First-principles data

orthorhombic Ac(OH)₂Cl (Pnma) by r²SCAN -> electron effective mass 0.42 m_0
monoclinic Au₃InAl (P2₁/m) by r²SCAN (remark: metallic, and in good metals electrons carry most of the heat) -> bulk/shear modulus ratio 5.14, longitudinal elastic wave velocity (vl) 2.95 km s⁻¹, transverse sound velocity 1.16 km s⁻¹, average sound speed v_avg 1.31 km s⁻¹, Debye characteristic temperature 147 K, κL,min 0.41 W/m-K